First-principles data

HSE06 gives bromine replacing sulfur (Br_S) (site 1 of 5) in a sheet of TiMo2S5Se (1 of 15 replaced) (remark: doubtful) a work function of 5.8 eV. PBEsol gives the (100) surface of HfSnSe2Te2 (C2/m) (12.4 Å film) a work function of 5.4 eV. PBEsol predicts that the (110) La2YNi surface (P4mm) (7.4-Å-thick slab) has a work function of 2.9 eV. r2SCAN gives the (100) Hf2TaMoSi2 surface (Pmn2_1) (7.0-Å-thick slab) a work function of 4.0 eV. BEEF-vdW predicts that the (110) Nb2CrRuN2 surface (P4mm) (8.5-Å-thick slab) has a work function of 4.0 eV. HISS gives the (110) MgSc3Ru2 surface (P4/mmm) (6.8-Å-thick slab) a work function of 3.8 eV. r2SCAN+SOC gives the (100) surface of TiSbTe (Immm) (11.1 Å film) a work function of 4.4 eV. r2SCAN gives the (10-11) IrPd2Sn4 surface (R-3m) (10.8-Å-thick slab) a work function of 4.4 eV. HSE06 predicts that the (010) surface of Ti2Nb3N5 (C2/m) (6.5 Å film) has a work function of 2.5 eV. r2SCAN predicts that the (100) BaPd2P4 surface (I4/mmm) (10.2-Å-thick slab) has a work function of 4.3 eV. optB88-vdW predicts that the (110) NbV2Mo surface (P4/mmm) (6.5-Å-thick slab) has a work function of 5.0 eV. LDA predicts that the (001) surface of Y2ZrAs3 (I4/mmm) (16.8 Å film) has a work function of 3.7 eV. HSE06 predicts that the (110) V5Pd surface (C2/m) (11.4-Å-thick slab) has a work function of 3.6 eV. HSE06 gives the (100) NbNi2Si2 surface (I4/mmm) (5.4-Å-thick slab) a work function of 4.8 eV. PBEsol+SOC gives a (0001) film of Ru4Co (about 11 Å thick ({111} on the underlying cubic axes), with Ir for the outermost Ru) a work function of 5.3 eV. LDA gives the (100) surface of Pu2Pd2In (P4/mbm) (7.4 Å film) (remark: not the ground state) a work function of 3.4 eV. HISS gives the (110) Hf3GaN surface (Cmcm) (12.7-Å-thick slab) a work function of 3.5 eV. PBEsol gives the (010) surface of Li2PtO3 (C2/m) (9.0 Å film) a work function of 5.2 eV. r2SCAN+D3(BJ) gives a sheet of Sc2PTe2 (R-3m) (1 layer) a work function of 5.7 eV. PBEsol predicts that the (10-10) Sc3RuGa2Al3 surface (P-62m) (5.7-Å-thick slab) has a work function of 3.5 eV. PBEsol gives the (110) surface of Ta5W3 (P4/mmm) (6.8 Å film) a work function of 4.9 eV. r2SCAN+rVV10 predicts that the (010) surface of PdNiSn4 (P21/c) (3.5 Å film) has a work function of 4.4 eV. r2SCAN predicts that the (110) Fe5Co2Pt2Ni surface (P4mm) (3.8-Å-thick slab) has a work function of 4.8 eV. HSE06 predicts that the (001) VAl12 surface (Im-3) (3.8-Å-thick slab) has a work function of 4.0 eV. HSEsol gives the (100) CaRuCoSi2 surface (I-4m2) (6.0-Å-thick slab) a work function of 4.4 eV. HSE06 gives the (001) surface of Fe2Ge (I4/mmm) (11.6 Å film) a work function of 4.0 eV. r2SCAN+rVV10 gives the (010) NbRhNi surface (Amm2) (5.4-Å-thick slab) (remark: doubtful: the cell's symmetry or starting geometry may have kept it from a lower structure) a work function of 4.5 eV. HSE06 predicts that the (110) IrRhNi2Al4 surface (P4/mmm) (8.3-Å-thick slab) has a work function of 4.9 eV. r2SCAN predicts that the (101) La2Ni2Ag surface (P4/mbm) (8.5-Å-thick slab) has a work function of 2.6 eV. PBEsol gives the (110) half-Heusler ScNiBi surface (F-43m) (6.5-Å-thick slab) (remark: doubtful) a work function of 3.9 eV. rMS-RPBEl predicts that the (100) MgTiIrPt surface (I-4m2) (8.3-Å-thick slab) has a work function of 4.3 eV. r2SCAN+rVV10 predicts that an atomically thin sheet of SnMoSe4 (Cm) (number of layers: 1) has a work function of 5.6 eV.